Within DFT-LDA, Cu₂In₂STe₃ (space group No. 5) is found to have a formation energy of -0.29 eV atom⁻¹.
the indium thallium aluminum antimonide In₂TlAl₂Sb₅ (space group No. 44) was studied in r2SCAN meta-GGA, where its mean atomic volume equals 33.1 A^3/atom.
BiSb₃S₄Te₂ (space group No. 8) (under uniaxial strain of -1% in the [010] direction) was studied in r2SCAN+D3(BJ) (remark: without LO-TO splitting), where its highest optical phonon frequency at Γ equals 264 cm⁻¹.
La3BiO3 (space group C2/m) was studied in HSE06 hybrid DFT, where its lowest zone-center optical phonon frequency (negative if imaginary) equals 46.25 cm⁻¹.
Within DFT (PBEsol), Ag2CoSiO4 (space group I-42m) (remark: without LO-TO splitting) is found to have a highest optical phonon frequency at Γ of 831 cm⁻¹.
Within MACE-MPA-0 (machine-learned potential), the Mg-Y-Zn compound MgY₂Zn (space group No. 225) is found to have a Voigt–Reuss–Hill shear modulus of 27.06 GPa, a Hill Young's modulus EH of 67.49 GPa, a stiffness matrix element C11 of 64.81 GPa, a stiffness matrix element C12 of 34.28 GPa, a stiffness matrix element C44 of 39.70 GPa and a VRH Poisson's ratio of 0.247.
Within MACE-MPA-0 (machine-learned potential), Zn₂STe (space group No. 156) is found to have a mean atomic volume of 25.0 A^3/atom.
the Zr-Rh-Zn compound ZrRh₂Zn (space group No. 225) (same cell size and shape as TiRh₂Zn) was studied in DFT (PBEsol), where its λe-ph equals 0.106 and its electronic MFP λe (T = 300 K) equals 27.52 nm.
Within r2SCAN meta-GGA, RuCo2Ag (space group P3m1) is found to have a D(E) averaged from about 0.2 eV below to about 0.2 eV above EF of 0.764 states/eV per atom, an average electron speed at the Fermi level of 3.591 10⁵ m/s, a spin polarisation in the vicinity of the Fermi level of -26.69 % and a maximum atom-resolved spin moment of 1.995 Bohr magnetons.
Within HSE06+D3(BJ), the indium gallium sulfide InGaS₂ (space group No. 160) (-1% (0001) biaxial strain) is found to have a theoretical VBM–CBM gap of 2.22 eV.
PbSi₄C₂Ge₃ (space group No. 44) was studied in rMS-RPBEl, where its D(E) averaged from about 0.2 eV below to about 0.2 eV above EF equals 0.141 states/eV per atom.
Co4N (space group Pm-3m) (-1.5% biaxial strain in the (111) plane) was studied in r2SCAN+rVV10, where its magnetic moment per atom equals 1.34 μB/atom.
CaCu2SiSe4 (space group I-42m) was studied in HISS, where its theoretical smallest direct gap equals 3.033 eV.
the Ag-Ni-In compound Ag₂Ni₃In (space group No. 166) was studied in DFT (PBEsol), where its mean atomic volume equals 14.3 A^3/atom.
Within PET-OMAD-S (machine-learned potential), caesium zirconium chloride (space group No. 164) (under uniaxial strain of +1.5% in the [11̄00] direction) is found to have a lowest zone-center optical phonon frequency (negative if imaginary) of 41.18 cm⁻¹.
Be2Cd2STe3 (space group Pmm2) was studied in BLYP+D4, where its me* equals 0.16 m_e.